First-principles data

According to HSE12, wurtz-stannite Cu2CdSiS4 (at 2.5 GPa) has a strong-absorption edge at α = 10 × 10⁴ cm⁻¹ of 4.270 eV, a 589 nm reflectivity of 18.70 %, an optical constant n at 589 nm of 2.524, a 589 nm extinction coefficient of 0.000, an optical constant n at 193 nm of 2.628 and a 193 nm extinction coefficient of 1.208.